First-principles data

[r²SCAN] Sc₆Rh₂Au [Immm]: optical reflectivity R at 450 nm = 48 %, optical reflectivity R at 550 nm = 54 %, optical reflectivity R at 633 nm = 56 %, optical reflectivity R at 650 nm = 56 %
[r²SCAN] Ti₄Ru₅Ga [P4/mmm]: optical reflectivity R at 450 nm = 61 %, optical reflectivity R at 550 nm = 58 %, optical reflectivity R at 633 nm = 57 %, optical reflectivity R at 650 nm = 56 %
[r²SCAN] Fe₂CoGe [P4/mmm]: optical reflectivity R at 450 nm = 51 %, optical reflectivity R at 550 nm = 57 %, optical reflectivity R at 633 nm = 59 %, optical reflectivity R at 650 nm = 61 %
[r²SCAN] ZrTaNb₂ [Fm3̄m]: optical reflectivity R at 450 nm = 47 %, optical reflectivity R at 550 nm = 41 %, optical reflectivity R at 633 nm = 62 %, optical reflectivity R at 650 nm = 67 %
[r²SCAN] Ag₇Zn₃Ga₂ [Fmmm]: optical reflectivity R at 450 nm = 80 %, optical reflectivity R at 550 nm = 80 %, optical reflectivity R at 633 nm = 79 %, optical reflectivity R at 650 nm = 80 %
[r²SCAN] Mg₅Pd₄Cu [P4/mmm]: optical reflectivity R at 450 nm = 56 %, optical reflectivity R at 550 nm = 68 %, optical reflectivity R at 633 nm = 75 %, optical reflectivity R at 650 nm = 76 %
[r²SCAN] Ba3Al5 [P63/mmc]: optical reflectivity R at 450 nm = 53 %, optical reflectivity R at 550 nm = 51 %, optical reflectivity R at 633 nm = 51 %, optical reflectivity R at 650 nm = 51 %
[r²SCAN] Hf₆AuSn [Pm3̄]: optical reflectivity R at 450 nm = 58 %, optical reflectivity R at 550 nm = 65 %, optical reflectivity R at 633 nm = 69 %, optical reflectivity R at 650 nm = 70 %
[r²SCAN] Cu₄Zn₅Al [C2/m]: optical reflectivity R at 450 nm = 61 %, optical reflectivity R at 550 nm = 71 %, optical reflectivity R at 633 nm = 77 %, optical reflectivity R at 650 nm = 78 %
[r²SCAN] Zr₃CN₂ [Immm]: optical reflectivity R at 450 nm = 13 %, optical reflectivity R at 550 nm = 48 %, optical reflectivity R at 633 nm = 77 %, optical reflectivity R at 650 nm = 80 %
[r²SCAN] ScIrPdSn [F4̄3m]: optical reflectivity R at 450 nm = 39 %, optical reflectivity R at 550 nm = 40 %, optical reflectivity R at 633 nm = 38 %, optical reflectivity R at 650 nm = 36 %
[r²SCAN] CaGa2 [Imma]: optical reflectivity R at 450 nm = 63 %, optical reflectivity R at 550 nm = 57 %, optical reflectivity R at 633 nm = 54 %, optical reflectivity R at 650 nm = 53 %